Computed values

Within LAK, orthorhombic CoFe2Ni (#47) is found to have a density of states within about 0.2 eV of the Fermi level of 0.785 states/eV per atom, a mean Fermi velocity of 3.498 10⁵ m/s, a spin polarisation near the Fermi level of -68.55 % and a largest spin moment on one atom of 2.897 μB. Within PBEsol, orthorhombic Mg7Se8Zn (#65) is found to have a volume of 20.0 Å³/atom. tetragonal O4SiSn (#82) was studied in HSE06, where its calculated smallest direct gap equals 5.170 eV. Within r2SCAN, monoclinic InN4Y3 (#15) is found to have a density of 6.399 g/cm³, a mean distance to the nearest neighbour of 2.397 Å, a lattice constant a of 11.80 Å, a lattice constant b of 6.864 Å, a lattice constant c of 5.940 Å and a β of the conventional cell of 109.2 °.